Calculated properties

Crystal; Space group; System; expt.; Functional; Remark; Maximum zone-center phonon frequency (no LO-TO splitting) [cm⁻¹]
Cd3S3Se4Sn4; No. 160; -; -; MACE-MPA-0 (machine-learned potential); without LO-TO splitting; 217
AgLiSc2Se4; No. 82; -; -; MACE-MPA-0 (machine-learned potential); without LO-TO splitting; 258
AuCoMgTa; No. 99; -; -; PET-OMat-S (machine-learned potential); without LO-TO splitting; 260
AuCl6Ta; No. 148; -; -; SevenNet-0 (machine-learned potential); without LO-TO splitting; 359
La4PSnTe2; No. 10; -; -; MACE-MPA-0 (machine-learned potential); without LO-TO splitting; 197
Cd6FNSiSn; No. 216; -; -; DFT-PBEsol; without LO-TO splitting; 346
ordered Si0.5Ge0.375Sn0.125; No. 25; -; -; DFT-r2SCAN; without LO-TO splitting; 405
AuBa4Ni; No. 12; -; -; DFT-HSE06; without LO-TO splitting; 105
CrRu5Si4; No. 123; -; -; PET-OMat-S (machine-learned potential); "not the ground state; without LO-TO splitting"; 466
Cu5Pt3; No. 99; -; -; SevenNet-l3i5 (machine-learned potential); without LO-TO splitting; 235
CdTa; No. 67; -; -; DFT-PBEsol; without LO-TO splitting; 181
BeO; No. 136; ε_biax = +0.5% in the (001) plane; unstrained BeO (bromellite, P63mc): highest zone-centre phonon 1097 cm⁻¹ (Raman); DFT-PBEsol; without LO-TO splitting; 964
ordered Hf0.75Zr0.25Fe; No. 123; -; -; PET-OMat-S (machine-learned potential); without LO-TO splitting; 251
C4H4N8O2; No. 14; pressure: 1.5 GPa; -; rVV10; without LO-TO splitting; 3256
AuBa2Sr; No. 59; -; -; PET-OMat-S (machine-learned potential); without LO-TO splitting; 113
L10 FeNi; -; +2.25% strain along the [110] axis, no transverse cell relaxation; -; MEAM (force field); without LO-TO splitting; 252
Hf3N8Si3; No. 5; -; -; PET-MAD-S 1.6+D3(BJ) (machine-learned potential); without LO-TO splitting; 949
Pd4CuIn; F-43m; -; -; DFT-PBEsol; without LO-TO splitting; 347
NbNi2; No. 139; -; -; PET-OMat-S (machine-learned potential); without LO-TO splitting; 232
Co2CuTa3; No. 123; -; -; EAM (force field); "doubtful: it relaxed to a cell whose proportions differ from the given one's by over 8%; without LO-TO splitting"; 255
CCl3F3Si; No. 12; pressure: 1.5 GPa; -; HSE06+D3; without LO-TO splitting; 1228
AgAlCo3; No. 160; -; -; MACE-MPA-0 (machine-learned potential); without LO-TO splitting; 290
CdCeOP; No. 166; -; -; MACE-MPA-0 (machine-learned potential); without LO-TO splitting; 360
Co2Ga2La; No. 129; -; -; DFT-PBEsol; without LO-TO splitting; 269
Ca6HfS8; No. 225; -; -; MACE-MPA-0 (machine-learned potential); without LO-TO splitting; 291
GeMg2Se4; No. 227; -; -; SevenNet-0 (machine-learned potential); without LO-TO splitting; 257
HfK2O6Po; No. 225; -; -; PET-MAD-S 1.6 (machine-learned potential); without LO-TO splitting; 831
H-type La2O7Si2; -; -0.8% uniaxial strain parallel to [010]; -; DFT-r2SCAN; without LO-TO splitting; 1033
Se2TaTe2Zr; No. 164; -; -; rVV10; without LO-TO splitting; 252
Cr7Pb; I4/mmm; -; -; DFT-r2SCAN; "doubtful: it relaxed to a cell whose proportions differ from the given one's by over 8%; without LO-TO splitting"; 272
Co2Ni5Sn; No. 139; -; -; DFT-PBEsol; without LO-TO splitting; 281
BBrO3Sn2; No. 150; -; -; DFT-PBEsol; without LO-TO splitting; 1193